compound, space group, functional, result
BeZn4S4Se, R3m, DFT (PBEsol), elastic constant C13 46.07 GPa; elastic constant C33 157.2 GPa; elastic constant C44 30.03 GPa; Poisson's ratio (Hill average) 0.304; longitudinal speed of sound in a polycrystal 5.441 km/s; transverse speed of sound in a polycrystal 2.888 km/s
TaTi2Sb, "P4/mmm, tetragonal", DFT (r2SCAN), elastic constant C13 86.12 GPa; elastic constant C33 289.2 GPa; elastic constant C44 84.54 GPa; Poisson's ratio (Hill average) 0.270; longitudinal speed of sound in a polycrystal 5.236 km/s; transverse speed of sound in a polycrystal 2.940 km/s
AlNi2Sr, "R-3m, rhombohedral", DFT (PBEsol), elastic constant C13 23.38 GPa; elastic constant C33 104.1 GPa; elastic constant C44 18.01 GPa; Drude plasma energy (mean over directions) 4.791 eV; Drude plasma energy (in the basal plane) 5.664 eV; Drude plasma energy (along c) 2.167 eV
Cu3Ca, "R-3m, rhombohedral", DFT (PBEsol), elastic constant C13 24.57 GPa; elastic constant C33 85.46 GPa; elastic constant C44 16.48 GPa; Drude plasma energy (mean over directions) 6.133 eV; Drude plasma energy (in the basal plane) 6.891 eV; Drude plasma energy (along c) 4.228 eV
B7As2Sb5, R3m, DFT (PBEsol), elastic constant C13 38.16 GPa; elastic constant C33 268.4 GPa; elastic constant C44 85.02 GPa; Poisson's ratio (Hill average) 0.174; Vickers hardness (empirical estimate) 14.12 GPa; longitudinal speed of sound in a polycrystal 6.308 km/s
RbTlI2, R3m, DFT (PBEsol), elastic constant C13 11.85 GPa; elastic constant C33 23.61 GPa; elastic constant C44 10.13 GPa; Poisson's ratio (Hill average) 0.328; longitudinal speed of sound in a polycrystal 2.053 km/s; transverse speed of sound in a polycrystal 1.038 km/s
CaKSb, "P4/nmm, tetragonal", DFT (PBEsol), elastic constant C13 14.69 GPa; elastic constant C33 32.53 GPa; elastic constant C44 6.79 GPa; median energy of the optical transitions 3.299 eV; Poisson's ratio (Hill average) 0.286; longitudinal speed of sound in a polycrystal 3.348 km/s
BeLiKTe2, "P3m1, trigonal", hybrid DFT (HSE06), elastic constant C13 13.04 GPa; elastic constant C33 53.24 GPa; elastic constant C44 15.69 GPa; Poisson's ratio (Hill average) 0.274; longitudinal speed of sound in a polycrystal 3.537 km/s; transverse speed of sound in a polycrystal 1.975 km/s